Calculated properties

crystal & space group & system & method & remark & result & measured \\
\hline
Mg2Hg2ZnTe5 & I-4m2, #119 & - & SevenNet-l3i5 (machine-learned potential) & - & volume per atom 34.6 Å^3/atom & - \\
V2MnPd9 & P4/mmm, #123 & keeping the Nb2MnPd9 lattice & PET-OMat-S (machine-learned potential) & - & K0 128 GPa & - \\
VNi7 & P-6m2, #187 & keeping the HfNi7 lattice & HSE06 hybrid DFT & - & largest atomic spin magnetic moment 1.120 μ_B & - \\
SrCa2NP & P4/mmm, #123 & - & DFT (PBEsol) & - & formation energy per atom -1.02 eV per atom & - \\
trizinc diantimonide & P-3m1, #164 & - & HSE06 hybrid DFT & doubtful: it includes the strain energy of another functional's geometry & formation energy per atom 0.02 eV per atom & Zn3Sb2 (phase not stated): formation enthalpy = -30.5 kJ/mol (298 K) \\
C2H4S2 & Pna21, #33 & shear strain of +2.25% between the [010] and [100] directions & HSE06+D3 & doubtful: the cell may not be fully relaxed & theoretical band-gap energy 3.16 eV & - \\
MnFe2 & Fmmm, #69 & - & r2SCAN meta-GGA & - & net magnetic moment μ 1.80 Bohr magnetons per atom & - \\
Sr2CaGa2As4 & C2/m, #12 & -3.6% equibiaxial strain in (001), other strain components zero & r2SCAN meta-GGA & doubtful: the gap is so narrow that the bands may be crossed or inverted & theoretical band-gap energy 0.13 eV & - \\
V8Hg & I4/mmm, #139 & - & r2SCAN meta-GGA & - & DOS within ~0.2 eV of EF 1.115 states/eV per atom & - \\
CeTi2B2 & I4/mmm, #139 & - & MACE-MPA-0 (machine-learned potential) & - & GH 55.05 GPa; Hill Young's modulus EH 146.4 GPa; c11 187.8 GPa; c12 149.3 GPa; c13 93.91 GPa; c33 239.8 GPa & - \\
Pb2AlTaO6 & P4/mmm, #123 & - & r2SCAN meta-GGA & doubtful & effective mass of electrons 0.44 m₀ & - \\
YAuZn2Ge & I4mm, #107 & - & PET-OMat-S (machine-learned potential) & without LO-TO splitting & highest optical phonon frequency at Γ 216 1/cm & - \\
C22H12Se4 & P-1, #2 & keeping the C22H12S4 lattice & DD-RSH-CAM+SOC & - & theoretical direct gap Eg,dir 2.876 eV & - \\
Sc2Ni2Ge3 & Cmcm, #63 & (001) plane strained biaxially by -1.5% & r2SCAN meta-GGA & - & lattice parameter a 3.876 Å; cell length b 16.77 Å; unit-cell parameter c 6.631 Å; ρ 6.551 g/cm3; nearest-neighbor distance averaged over all atoms 2.463 Å; minimum first-shell coordination distance d_min of Ni 2.323 Å & - \\
KAgO2 & Pmmm, #47 & -3% equibiaxial strain in (001), other strain components zero & AM05 & - & directional harmonic mean hole mass ⟨1/mh*⟩⁻¹ 1.604 m₀; strain energy 12.70 meV per atom; mean in-plane normal stress in the tension-positive convention -4.448 GPa & - \\
MgNbFeAl & F-43m, #216 & keeping the MgNbRuAl lattice & DFT (PBEsol) & doubtful & directional harmonic mean hole mass ⟨1/mh*⟩⁻¹ 0.943 m₀ & - \\